Computed values

sliding vdW homobilayer of InSe (0° twist, initial stacking AbbA BccB, final stacking AbbA CaaC), under a vertical pressure of 0.5 GPa, sites lettered from the bottom, anions in capitals by DFT (LDA) (remark: not checked against measurements) => monolayer 2D elastic constant C11 57.5 N/m, monolayer 2D elastic constant C12 16.5 N/m
a bilayer of α-In2Se3 (fourfold side down) on α-In2Se3 (fourfold side up) sliding from AcBbA BcCaB to AcBbA CaAbC stacking, at +1% biaxial strain, sites lettered from the bottom, anions in capitals by DFT (LDA) (remark: not checked against measurements) => monolayer 2D elastic constant C11 67.5 N/m, monolayer 2D elastic constant C12 26.7 N/m
2L WS2 (R-type, AbA BcB → AbA CaC sliding), at +1% biaxial strain, sites lettered from the bottom, anions in capitals by DFT (LDA) (remark: not checked against measurements) => monolayer 2D elastic constant C11 147.0 N/m, monolayer 2D elastic constant C12 30.3 N/m